{"compound": "Ni3Sn2", "space_group": "R-3m, No. 166", "system": "(10-11) surface plane, t_film = 17.6 Å", "method": "PBEsol", "surface energy [J/m2]": 1.29}